Calculated properties

Ni5RhSe8 [F-43m] was studied in r2SCAN meta-GGA, where its C11 equals 142 GPa, its C12 equals 74.7 GPa and its C44 equals 35.9 GPa.
Mn5Ru [Cmmm] was studied in r2SCAN meta-GGA, where its C44 equals 110 GPa, its C55 equals 68.7 GPa and its C66 equals 112 GPa.
Within r2SCAN meta-GGA, NiRh2Pt6 [C2/m] is found to have a C46 of 7.5 GPa.
Within r2SCAN meta-GGA, Pd4Pt2Sn [C2/m] is found to have a C46 of 4.8 GPa.
C8H12F6N4O6S2Zn [P-1] was studied in r2SCAN+rVV10, where its C11 equals 15.0 GPa, its C12 equals 4.2 GPa, its C13 equals 9.5 GPa, its C22 equals 24.7 GPa, its C23 equals 12.1 GPa and its C33 equals 25.7 GPa.
C18H12N2NiS2 [P21/c] was studied in r2SCAN+rVV10, where its C46 equals 1.9 GPa.
Within r2SCAN meta-GGA, La4Y11S22 [C2/m] is found to have a C11 of 117 GPa, a C12 of 42.0 GPa, a C13 of 51.0 GPa, a C22 of 134 GPa, a C23 of 50.3 GPa and a C33 of 137 GPa.
Within r2SCAN meta-GGA, Ti4ZnC3 [P63/mmc] is found to have a C11 of 391 GPa, a C12 of 95.8 GPa, a C13 of 71.7 GPa, a C33 of 296 GPa and a C44 of 88.0 GPa.
Within r2SCAN+rVV10, RbTh2Se6 [Immm] is found to have a C44 of 13.4 GPa, a C55 of 26.2 GPa and a C66 of 26.8 GPa.
Within r2SCAN meta-GGA, TbIrGe [Pnma] is found to have a C11 of 228 GPa, a C12 of 74.9 GPa, a C13 of 112 GPa, a C22 of 241 GPa, a C23 of 129 GPa and a C33 of 207 GPa.
RhTi5S10 [P-1] was studied in r2SCAN meta-GGA, where its C44 equals 47.9 GPa, its C55 equals 55.9 GPa, its C66 equals 46.6 GPa, its C14 equals 2.4 GPa, its C15 equals -3.5 GPa and its C16 equals 4.0 GPa.
Within r2SCAN meta-GGA, Ba5Sr3 [Cmmm] is found to have a C11 of 12.7 GPa, a C12 of 8.2 GPa, a C13 of 7.0 GPa, a C22 of 20.2 GPa, a C23 of 0.3 GPa and a C33 of 21.3 GPa.
SrZnSn(PO4)2 [P-1] was studied in r2SCAN meta-GGA, where its C24 equals 3.5 GPa, its C25 equals -3.1 GPa, its C26 equals 5.7 GPa, its C34 equals -6.6 GPa, its C35 equals -13.1 GPa and its C36 equals 11.9 GPa.
C4H14CdCl4N2 [P21/c] was studied in r2SCAN+rVV10, where its C46 equals -2.7 GPa.
La3ONS2 [C2/m] was studied in r2SCAN meta-GGA, where its C44 equals 47.5 GPa, its C55 equals 25.2 GPa, its C66 equals 41.9 GPa, its C15 equals 11.8 GPa, its C25 equals 12.3 GPa and its C35 equals 23.0 GPa.
Within r2SCAN+rVV10, Tm(OH)2Cl [Pnma] is found to have a C11 of 99.8 GPa, a C12 of 44.1 GPa, a C13 of 20.4 GPa, a C22 of 170 GPa, a C23 of 57.6 GPa and a C33 of 115 GPa.
Within r2SCAN meta-GGA, ScRhPdGa [I-4m2] is found to have a C11 of 210 GPa, a C12 of 144 GPa, a C13 of 133 GPa, a C33 of 208 GPa, a C44 of 78.6 GPa and a C66 of 107 GPa.
C6H6S6 [P21/c] was studied in r2SCAN+rVV10, where its C46 equals 1.0 GPa.
Within r2SCAN meta-GGA, Mg2Se3O8 [C2/c] is found to have a C11 of 77.8 GPa, a C12 of 21.0 GPa, a C13 of 22.9 GPa, a C22 of 91.2 GPa, a C23 of 14.4 GPa and a C33 of 94.9 GPa.
Within r2SCAN meta-GGA, Mo3Al2Si4 [C2] is found to have a C46 of -5.9 GPa.
Within r2SCAN meta-GGA, Sc3Zr2Cu3 [Immm] is found to have a C44 of 30.2 GPa, a C55 of 46.6 GPa and a C66 of 45.1 GPa.
La2InBi5 [Cmmm] was studied in r2SCAN+rVV10, where its C44 equals 16.4 GPa, its C55 equals 24.1 GPa and its C66 equals 24.1 GPa.
In3GaO6 [R-3] was studied in r2SCAN meta-GGA, where its C11 equals 293 GPa, its C12 equals 124 GPa, its C13 equals 131 GPa, its C33 equals 246 GPa, its C44 equals 68.9 GPa and its C14 equals -9.9 GPa.
Within r2SCAN meta-GGA, Ti3Fe5P4 [Pm] is found to have a C44 of 128 GPa, a C55 of 109 GPa, a C66 of 113 GPa, a C15 of 4.7 GPa, a C25 of 15.1 GPa and a C35 of -3.7 GPa.